## CuSc3Mg2 (space group P4/mmm)
DFT-PBEsol results
lowest optical phonon at the zone centre (negative if imaginary): 88.20 cm⁻¹